First-principles data

formula & symmetry & case & functional & remark & defect formation enthalpy ΔH$_{f}$ [eV] \\
\hline
AgZnGaSe$_{3}$ & Cm & neutral $\mathrm{Ga_{Ag}}$ center, 36-atom simulation cell, with respect to the elemental phases & LDA & doubtful: it includes the strain energy of another functional's geometry & 0.6 \\
K$_{4}$ThO$_{4}$ & C2/m & neutral $\mathrm{Th_{K}}$ center (4-fold site), 27-atom simulation cell, with respect to the elemental phases & GGA-PBEsol & doubtful: the cell isn't fully relaxed & -2.7 \\
Nb$_{3}$Co & Pm$\bar{3}$n & neutral $\mathrm{V_{Co}}$ center, supercell of 32 atoms, under niobium-rich conditions & HSE06 & doubtful: it includes the strain energy of another functional's geometry & 3.6 \\
SrCuCrS$_{3}$ & P2$_{1}$/m & neutral $\mathrm{V_{Sr}}$ center, 24-atom simulation cell, with respect to the elemental phases & SOGGA & doubtful: it includes the strain energy of another functional's geometry & 4.5 \\